Calculated properties

- In vacancy close to the interface between Al2O3 and the In-terminated InP(001) surface, InP side of interface 1 (upper cation-terminated (001) face, against Al2O3), 6.5 Å deep, coordinated by 4 P: TASK (remark: one site in one model; a metastable level in HSE06; the defect moves or rebonds away from this site; the same calculation in HSE06 missed its lab check) thermodynamic charge-state transition energy (0/-1) from the valence band top of InP 1.36 eV, thermodynamic charge-state transition energy (-1/-2) from the valence band top of InP 0.72 eV